Simulation summary

amorphous InGaZnO4, In atom (bonded to 5 O; to 6 O without the defect; 2.61 Å from the defect) at an O vacancy holding one H (charge +1; as H on metal; the missing O was bonded to 3 In and 1 Ga; nearest metals Ga at 1.9 Å, In at 2.2 Å, In at 2.4 Å, In at 2.6 Å and Ga at 3.6 Å) | HSE06 on r2SCAN geometries (remark: such values missed their lab check, which had only other elements; a learned potential made the glass; the sign means little, as η is near 1) | indium-115 quadrupolar coupling C_Q 178 MHz